hafnium tungsten nitride (HfWN) (P31m) by r²SCAN → DOS near E_F (about ±0.2 eV) 0.278 states/eV per atom
BiSb₃Se₂Te₄ (Pm) by PBE+D3(BJ) → average volume per atom 30.1 Å3/atom